Calculated properties

According to r²SCAN ΔSCF on r²SCAN+rVV10 geometries, an O atom (bonded to C, and to 2 Hf of the surface) of intact adsorbed HCOOH on amorphous HfO$_{2}$ surface with F at an areal density of 6.7 atoms/nm² (at a coverage of 0.84/nm²) (remark: not checked against measurements; one small patch, and a learned potential made the glass; the surface is metastable, as it has a lower form; at best metastable, as a reacted form is lower; a bond of the surface opens) has a core-level O 1s binding-energy shift (relative to O bonded to C in gaseous HCOOH) of 0.20 eV, an initial-state part of the O 1s shift (relative to O bonded to C in gaseous HCOOH) of 2.07 eV and a final-state (screening) part of the O 1s shift (relative to O bonded to C in gaseous HCOOH) of -1.87 eV.
At the r²SCAN on r²SCAN+rVV10 geometries level, an F atom (bonded to 3 La of the surface; F-surface La 2.46 to 2.59 Å) of reacted XeF2 (split into Xe (on La) and 2 × F (on La)) on adsorbate-free hexagonal La$_{2}$O$_{3}$(0001) (at a coverage of 0.83/nm²) (remark: other products may be lower; a little less sure, as it converged slowly) shows a Bader charge of F (with the core hole, counting its charge) of -0.03 e and an adsorbate's gain of Bader electrons with the core hole (which overstates the charge transfer) of 0.19.
According to HISS, the point defect H$_\text{i}$ in MgO (magnesium oxide) (space group Fm$\bar{3}$m) (spin-polarized, total moment 1 μB at charge state 0 and 0 μB at charge state -1) (remark: one charge is never the lowest (negative U); such barriers missed their lab check, and real ones can be far lower) has a classical capture barrier from the configuration-coordinate curves (electron capture at charge 0) of 0.06 eV, a Marcus capture barrier (electron capture at charge 0) of 0.09 eV, a classical capture barrier from the configuration-coordinate curves (hole capture at charge -1) of 1.34 eV and a Marcus capture barrier (hole capture at charge -1) of 0.75 eV.
According to r²SCAN+rVV10, the reaction O-H* + SiMe4 → O-SiMe3* + CH4 (first ligand exchange) on hydroxylated α-Al2O3(0001), with 15.3 bridging OH per nm² (1.37 nm² cell) has a length of the new Si-O bond in the product of 1.71 Å.
According to r²SCAN+rVV10, the reaction H2Se(g) → SeH* + H* (dissociative adsorption; SeH goes to the Si adatom and H to the Si rest atom) at an adatom and the nearest rest atom (bare Si and bare Si) on clean adatom-covered Si(111)-(2×2) surface (1.54 nm² supercell) (remark: not checked against measurements) has a reaction energy (from the separated reactants to the product) of -2.43 eV.
At the DFT (r2SCAN) level, B$_\text{Si}$–Mg$_\text{Si}$ in 4H-silicon carbide (4H polytype, charge -2, C1 symmetry, local vibrational mode: the highest of 3, mostly of atoms other than the defect's B, in a phonon gap) (remark: its lab check passed, but had no case like this) shows an isotope shift of the harmonic wavenumber (¹⁰B in place of ¹¹B at the defect's B) of 2.4 cm-1.
According to hybrid DFT (HSE06), interstitial hydrogen in amorphous indium titanium oxide (In:Ti = 5:1) (155-atom model no. 4) (remark: a learned potential made the glass; not checked against measurements; the RPA puts such levels lower in energy) has a transition level below conduction band (+1/-1, between each charge's most stable site, counting only the hydride at -1) of -0.67 eV and a transition level below conduction band (+1/-1, between each charge's most stable site) of -0.49 eV.
At the r²SCAN+rVV10 level, a gain peak (mostly the O-H stretch of weakly hydrogen-bonded OH bonded to Si; the highest in wavenumber of 3 such) in the infrared difference spectrum (after less before, reacting groups only, field normal to the surface, 20 cm-1 line width) of the step O-H* + HfCp2Cl2 → O-Hf(C5H5)2Cl* + HCl on α-cristobalite SiO$_{2}$(101) with a single-silanol density of 4.9 nm⁻² (1.6 nm² surface cell) (remark: not checked against measurements; the product may have lower forms) shows an infrared intensity gained (per cell, as that of one line of the same height) of 65 km/mol.
At the hybrid DFT (HSE06) level, the point defect Fe$_\text{In}$ in zinc-blende indium phosphide (energetically preferred configuration in each charge state) shows an isotropic principal value of the elastic dipole (positive if it expands the crystal) (charge 0) of -5.2 eV.
At the DFT (LDA) level, Y-doped polar orthorhombic Hf$_{0.75}$Zr$_{0.25}$O$_{2}$ (Pca2₁) with Y on 12.5% of cation sites and charge-compensating vacancies on 3.12% of O sites (stress-free, one Hf$_{21}$Zr$_{7}$Y$_{4}$O$_{62}$ SQS, homogeneous ferroelectric reversal, oxygen shifting across the cation planes via the Pbcm phase) (remark: the same calculation in r2SCAN+rVV10 missed its lab check; real films switch at far lower fields) shows an intrinsic coercive field from the path's steepest slope (forward) of 23.7 MV/cm and an intrinsic coercive field from the path's steepest slope (backward) of 29.9 MV/cm.
At the DFT (r2SCAN) level, the fcc Cu Σ5(310)[001] symmetric tilt grain boundary with substitutional F (1 F atom per 0.20 nm² of GB, loaded normal to the GB at 0 K, lateral dimensions fixed, 40-site bicrystal, minimum width 3.6 Å, GB spacing 12 Å, strain relative to the clean bicrystal length, tension positive) shows a normal stress (at 0% strain) of 1.2 GPa, a normal stress (at 3% strain) of 6.0 GPa, a normal stress (at 6% strain) of 9.9 GPa, a normal stress (at 9% strain) of 11.7 GPa and a normal stress (at 12% strain) of 12.9 GPa.
At the PBEsol ΔSCF on r²SCAN+rVV10 geometries level, a C atom (in C7H9; bonded to H and 2 C; C-C 1.39 to 1.44 Å) of the adsorbed product of the step Ru(EtCp)2 → Ru(EtCp)* + EtCp* on (2×2)-O_fcc/Ir(111) at θ_O = 0.25 (at a coverage of 0.98/nm²) (remark: its lab check passed, but had no case like this; the product may have lower forms) shows a core-level C 1s binding energy (from the Fermi level, calibrated to one measured line) of 283.50 eV.
According to harmonic transition-state theory on rev-vdW-DF2, the reaction Ni(acac)2* → Ni(CH3C(O)CC(CH3)O)(acac)* + H* on Al/Ni-terminated NiAl(110) precovered with 3.0 C2H5 per nm² (1.64 nm² cell, acac: acetylacetonate) (remark: this method missed its lab check on clean surfaces' barriers; any barrier to entering the layer is left out; may be too fast, as any rise to the separated fragments isn't counted) has a log10 of the reaction probability per collision from the gas (300 °C, if the layer doesn't block it) of -6.1.
At the DFT (r2SCAN) level, the point defect Rh$_\text{i}$ in Ta$_{5}$N$_{6}$ (space group P6$_{3}$/mcm) shows a Bader charge of Rh of 0.06 e, a magnetic moment of Rh of 0 μB, a relaxation volume of 11.4 Å³ and a shortest Rh-N distance of 1.94 Å.
At the transition-state theory with Eckart tunneling on PBE0-D3(BJ)//ωB97X-D3(BJ) level, the protonolysis reaction MoBr$_{4}$ + HN(CH$_{3}$)$_{2}$ → Mo(N(CH$_{3}$)$_{2}$)Br$_{3}$ + HBr in the gas phase (remark: the same calculation in ωB97M-V missed its lab check on rates) shows a log10 of the rate constant in cm³ molecule⁻¹ s⁻¹ (100 °C, high-pressure limit) of -16.5, a log10 of the rate constant in cm³ molecule⁻¹ s⁻¹ (200 °C, high-pressure limit) of -16.0, a log10 of the rate constant in cm³ molecule⁻¹ s⁻¹ (300 °C, high-pressure limit) of -15.6 and a log10 of the rate constant in cm³ molecule⁻¹ s⁻¹ (400 °C, high-pressure limit) of -15.3.
At the RPBE ΔSCF on r²SCAN+rVV10 geometries level, an O atom (in C6MoO6; bonded to C, and to 2 Ta of the surface; one of 2 alike) of reacted Mo(CO)6 (split into C5MoO5 (on Ta) and CO (on Ta)) on bare θ-TaN(0001), ending in Ta (at a coverage of 1.12/nm²) (remark: not checked against measurements; the surface is metastable, as it has a lower form; other products may be lower) shows a core-level O 1s binding-energy shift (relative to O bonded to C in gaseous hexacarbonylmolybdenum, after adding the adsorbate-free surface's work function) of -2.87 eV.
At the r²SCAN with HSE06 band edges level, the point defect Mn$_\text{i}$ in tetragonal germanium dioxide (remark: a lower state may be missing; less sure for a partly filled d or f shell; the host's gap may be too narrow) shows a transition level above valence band (+2/+1) of 2.84 eV and a transition level below conduction band (+2/+1) of 0.91 eV.
According to r²SCAN + transition-state theory, interstitial hydrogen in amorphous indium silicon oxide (In:Si = 14:1) (152-atom model no. 3) (remark: a learned potential made the glass; not checked against measurements) has a ratio of the proton's diffusivity to the deuteron's (at 100 °C) of 1.9, a ratio of the proton's diffusivity to the deuteron's (at 200 °C) of 1.6, a ratio of the proton's diffusivity to the deuteron's (at 300 °C) of 1.4 and a ratio of the proton's diffusivity to the deuteron's (at 400 °C) of 1.3.
According to hybrid DFT (HSE06), interstitial O in wurtzite AlN (space group P63mc) (net spin 1 μB at charge -1 and 0 μB at charge -2, in a metastable form at charge -2) (remark: one charge is never the lowest (negative U); such values missed their lab check) has a relaxation energy (charge -1, from the geometry of charge -2) of 1.53 eV and a relaxation energy (charge -2, from the geometry of charge -1) of 1.80 eV.
According to r²SCAN ΔSCF on r²SCAN+rVV10 geometries, an O atom (bonded to C, and to Ga of the surface) of intact adsorbed hexafluoroacetylacetone (enol) on pristine GaAs (110) facet (at a coverage of 0.74/nm²) (remark: not checked against measurements) has a core-level O 1s binding-energy shift (relative to O bonded to C in gaseous Hhfac) of -2.74 eV, an initial-state part of the O 1s shift (relative to O bonded to C in gaseous Hhfac) of -0.92 eV and a final-state (screening) part of the O 1s shift (relative to O bonded to C in gaseous Hhfac) of -1.82 eV.
At the PBE0-D3(BJ)//ωB97X-D3(BJ) level, the product complex of the gas-phase protolysis Sc(acac)3 + HI → Sc(acac)2I + Hacac (singlet; Hacac: acetylacetone (enol), acac: acetylacetonate) (remark: not checked against measurements) shows an enthalpy at 298 K relative to the separated reactants of -43.1 kJ/mol.
At the DFT (r2SCAN) level, an O atom (neighbours Ga at 1.90 Å (which has 4 O), Zn at 2.00 Å (4 O), Zn at 2.06 Å (3 O), Zn at 2.10 Å (4 O); 3.1 Å from the defect) at an O vacancy holding one H (charge 0; as H on metal; the missing O was bonded to 3 In and 1 Zn; nearest metals Zn at 1.8 Å, In at 1.9 Å, In at 2.3 Å, In at 2.3 Å and Ga at 3.5 Å) in amorphous InGaZnO4 (remark: not checked against measurements; a learned potential made the glass; it may ionize in a larger cell; this form is never the stable one in HSE06) shows an isotropic ¹⁷O hyperfine coupling of -81.1 MHz, a principal ¹⁷O hyperfine value (smallest in size) of -76.3 MHz, a principal ¹⁷O hyperfine value (middle in size) of -76.3 MHz and a principal ¹⁷O hyperfine value (largest in size) of -90.6 MHz.
At the optB86b-vdW level, a 5-layer stack of WS2 in AbA CaC AcA BaB AbA stacking (sites lettered from the bottom, anions in capitals) (remark: not checked against measurements; this method probably binds layers somewhat too strongly) shows an interlayer binding energy (per interface) of 25.25 meV/Å².
According to HSE06 + transition-state theory with a kT/h prefactor, a Si dangling bond (backed by three Si, a centre of the Pb family) near the interface of SiO$_{2}$/Si(001) (model 3) (0.9 Å into the Si from interface 1, total charge 0, reaction: Si-H + H2O → Si-OH + H2) (remark: one path at one site in one model; the reactants have a lower arrangement; not checked against measurements) has a log10 of the zero-point-corrected forward rate per second (at 125 °C) of -1.4 and a log10 of the zero-point-corrected forward rate per second (at 400 °C) of 4.7.